According to r²SCAN+rVV10, YCBr (space group C2/m) has an elastic constant (C44) of 8.9 GPa, an elastic constant (C55) of 11.0 GPa, an elastic constant (C66) of 25.7 GPa, an elastic constant (C15) of 4.7 GPa, an elastic constant (C25) of -4.1 GPa and an elastic constant (C35) of -0.7 GPa.